Simulation summary

compound; space group; case; functional; remark; result
monoclinic CdHg₅Te₆; #5; (001) in-plane biaxial strain of +3%; PBE; -; "harmonic mean of the directional hole effective masses 0.663 mₑ; strain energy 4.838 meV/atom; mean in-plane stress σ∥ (positive = tensile) 0.708 GPa"
rhombohedral GaScAl₂O₆; #146; (0001) in-plane biaxial strain of -1.5%; GLLB-SC; doubtful; harmonic mean of the directional hole effective masses 2.013 mₑ
CdSnSi2O6; C2/c; -; optB88-vdW; -; harmonic mean of the directional hole effective masses 1.323 mₑ
tetragonal CdSn₂ZnO₄; #99; pressurized to 3 GPa; LDA; -; harmonic mean of the directional hole effective masses 1.049 mₑ
orthorhombic CaMg₃H₈; #71; pressurized to 1.5 GPa; GLLB-SC; -; harmonic mean of the directional hole effective masses 1.093 mₑ
hexagonal Na₂CO₃; #194; -; PBE; doubtful; harmonic mean of the directional hole effective masses 2.136 mₑ
monoclinic Cd₂SnZnO₄; #6; (001) in-plane biaxial strain of -2.4%; PBE+D3(BJ); doubtful: the gap is so narrow that the bands may be inverted; harmonic mean of the directional hole effective masses 0.559 mₑ
cubic Zr₃SiO₈; #215; -; PBEsol; doubtful; harmonic mean of the directional hole effective masses 2.805 mₑ
orthorhombic Li₂SiO₃; #36; (100) in-plane biaxial strain of -2.4%; r2SCAN; -; "harmonic mean of the directional hole effective masses 2.191 mₑ; strain energy 6.000 meV/atom; mean in-plane stress σ∥ (positive = tensile) -4.169 GPa"
Mg2Cd3Hg3Te8; P222; -; PBE; -; harmonic mean of the directional hole effective masses 0.114 mₑ
monoclinic ThTi₂O₆; #12; -; r2SCAN; -; harmonic mean of the directional hole effective masses 1.281 mₑ
trigonal W₂Se₃Te; #156; [11-20] axis strained uniaxially by -3%; rev-vdW-DF2; doubtful; harmonic mean of the directional hole effective masses 1.206 mₑ
trigonal YGa₂N₃; #164; -; LDA; -; harmonic mean of the directional hole effective masses 0.666 mₑ
GaBP2; R3m; -1.6% biaxial strain in the (0001) plane; r2SCAN+D3(BJ); -; harmonic mean of the directional hole effective masses 0.267 mₑ
trigonal NaLiTa₂O₄; #164; -; PBE; -; "harmonic mean of the directional hole effective masses 0.683 mₑ; arithmetic mean of the Voigt and Reuss shear moduli 103.8 GPa; isotropic Young's modulus in the Voigt–Reuss–Hill (VRH) scheme 255.6 GPa; elastic stiffness c11 418.2 GPa; elastic stiffness c12 106.8 GPa"
GaAl2Sb3; Imm2; -2% uniaxial strain along [010]; AM05; -; harmonic mean of the directional hole effective masses 0.118 mₑ
trigonal HfSnS₂Se₂; #156; -; PBEsol; -; harmonic mean of the directional hole effective masses 0.364 mₑ
WSSe; P3m1; +2.4% biaxial strain in the (0001) plane; GFN1-xTB (tight binding); -; "harmonic mean of the directional hole effective masses 0.694 mₑ; strain energy 13.56 meV/atom; mean in-plane stress σ∥ (positive = tensile) 4.862 GPa"
trigonal Y₂O₂Se; #164; [0001] axis strained uniaxially by -2%; PBEsol; -; "harmonic mean of the directional hole effective masses 0.662 mₑ; strain energy 3.560 meV/atom; longitudinal stress in uniaxial tension (+) or compression (−) -3.378 GPa"
monoclinic InAlSe₂; #8; [100] axis strained uniaxially by -1%; PBE+D3(BJ); -; "harmonic mean of the directional hole effective masses 0.342 mₑ; strain energy 0.480 meV/atom; longitudinal stress in uniaxial tension (+) or compression (−) -0.621 GPa"
cubic CdMgGa₄O₈; #216; (001) in-plane biaxial strain of -1%; PBE+D3; doubtful; harmonic mean of the directional hole effective masses 1.057 mₑ
vacancy-ordered double perovskite Cs₂TiCl₆; -; pressurized to 6 GPa; TASK; doubtful; harmonic mean of the directional hole effective masses 3.040 mₑ
Li4Cl3Br; C2/m; -2.4% biaxial strain in the (010) plane; r2SCAN; doubtful; harmonic mean of the directional hole effective masses 1.173 mₑ
orthorhombic HfTi₃O₈; #71; (001) in-plane biaxial strain of +2.25%; GLLB-SC; -; harmonic mean of the directional hole effective masses 2.427 mₑ
monoclinic SnGe₃HfSiN₈; #6; [100] axis strained uniaxially by -0.75%; PBE; doubtful; harmonic mean of the directional hole effective masses 1.657 mₑ
hexagonal SrFI; #194; -; PBE; -; harmonic mean of the directional hole effective masses 0.746 mₑ
InB2N3; Amm2; -; LDA; doubtful; harmonic mean of the directional hole effective masses 0.660 mₑ
monoclinic Ge₂STe; #8; [100] axis strained uniaxially by -2.4%; PBE; doubtful; harmonic mean of the directional hole effective masses 0.157 mₑ
orthorhombic AgCd₂InS₄; #31; -; PBEsol; -; harmonic mean of the directional hole effective masses 0.282 mₑ
Ga5InP6; P3m1; on the lattice of Ga5InAs6; LDA; -; harmonic mean of the directional hole effective masses 0.122 mₑ
sinoite (Si₂N₂O); -; (100) in-plane biaxial strain of +3%, no out-of-plane cell relaxation; PBEsol; -; "harmonic mean of the directional hole effective masses 2.179 mₑ; strain energy 21.44 meV/atom; mean in-plane stress σ∥ (positive = tensile) 9.861 GPa"
Hg2ZnTe3; C2; -; PBE; doubtful; harmonic mean of the directional hole effective masses 0.509 mₑ